DFT results

Formula & Space group & System & Theory & Remark & Result \\
\hline
a single Zn adatom on Rh(111) & - & - & PBEsol & - & minimum adatom–Rh distance at the TS of the lowest-barrier hop 2.42 angstrom; height above the topmost atom of the clean surface at the saddle point of the lowest-barrier hop 1.98 angstrom; Bader charge at the saddle point of the lowest-barrier hop 0.34 e; Hirshfeld spin moment (absolute value) of the diffusing adatom at the top of the lowest hopping barrier 0.00 μB \\
zero-bias junction of w-Ga$_{0.67}$Sc$_{0.33}$N(0001) with Hf-terminated HfN(111) on both sides & - & 8 cation planes, ordered alloy with zigzag chains of the minority cation, rock-salt HfN strained to the film, single domain, planes counted from the interface the polarization points away from & r²SCAN+rVV10 & not checked against measurements; an interface reacted & cation ⟨q$_{Bader}$⟩ in cation layer 1 0.84 e; cation ⟨q$_{Bader}$⟩ in cation layer 2 1.68 e; cation ⟨q$_{Bader}$⟩ in cation layer 3 1.70 e; cation ⟨q$_{Bader}$⟩ in cation layer 4 1.70 e; cation ⟨q$_{Bader}$⟩ in cation layer 5 1.70 e; cation ⟨q$_{Bader}$⟩ in cation layer 6 1.69 e \\
ordered Hf$_{0.5}$Zr$_{0.5}$O$_2$ & Pc & Al-Ti pair (AlZr–TiHf), polar orthorhombic phase, Hf and Zr in alternate (001) planes, charge 0, spin 1/2, about C1 symmetry, nucleus: Hf with 7 O at 2.00 to 2.31 Å, 2.31 Å from the atom with the most spin & HSE06 & a lower, rearranged state exists; the isotropic part lacks core polarization & ¹⁷⁷Hf principal hyperfine coupling constant (smallest in magnitude) -12.2 MHz; hafnium-177 hyperfine interaction tensor eigenvalue with the middle absolute value -12.7 MHz; hafnium-177 hyperfine interaction tensor eigenvalue farthest from zero -13.2 MHz \\
product complex of the gas-phase protolysis Rh(MeCp)(chd) + HBr → Rh(chd)Br + MeCpH & - & singlet; MeCpH: 1-methylcyclopentadiene, chd: 1,3-cyclohexadiene & ωB97X-D3(BJ) & - & r(H–C) for the bond made in the reaction 1.10 angstrom; bond order (Mayer) of the H–C bond formed on going from reactants to products 0.94 \\